Within r2SCAN-D4/SMD//B3LYP-D4, hydrolytic Si–O bond scission by water alone in aqueous Si(OH)3-OAl(OH)2(H2O) (a molecular model of aluminum silicate) (3 further explicit waters, in pure water, associative path) (remark: this method missed its lab check; includes the metal's uptake of water; the metal may hold too few waters; forms with a further bridge, which can be much lower, were left out) is found to have a ΔG(separated reactants → TS2) at 25 °C (H transfer) of 41.0 kJ/mol.
the reaction of F⁻ with the Si(SiH3)3–Br cluster model of halogen-etched Si that breaks the Si–Br bond in water (1 further explicit water, etchant at 1 mol/L, associative path) was studied in PBE0-D3(BJ)/SMD//B3LYP-D4 (remark: this method missed its lab check; no saddle was found, so a constrained structure stands in for it; with so few waters the separated reactants lie too high, so the etchant seems too reactive), where its relative free energy of TS2 at 25 °C (Si-Br cleavage, separated reactants taken as zero) equals -65.0 kJ/mol.